First-principles data

We ran HSE06 with spin-orbit coupling where it matters, averaged at 300 K, over all directions on TlTeS [P1, triclinic] and found that its HSE06 mean hole effective mass m$_h$* is 0.34 m₀.

When ordered Cd$_{0.5}$Zn$_{0.5}$GeP$_2$ [I$\bar{4}$, tetragonal] is calculated with HSE06 with spin-orbit coupling where it matters, averaged at 300 K, over all directions, the HSE06 mean hole effective mass m$_h$* is 0.49 m₀.

When HfZr$_2$N$_4$ [Cmcm, orthorhombic] is calculated with HSE06 with spin-orbit coupling where it matters, averaged at 300 K, over all directions, the HSE06 mean hole effective mass m$_h$* is 0.82 m₀.

We ran HSE06 with spin-orbit coupling where it matters, averaged at 300 K, over all directions on IrSbSe$_4$ [C2/m, monoclinic] and found that its HSE06 mean hole effective mass m$_h$* is 0.49 m₀.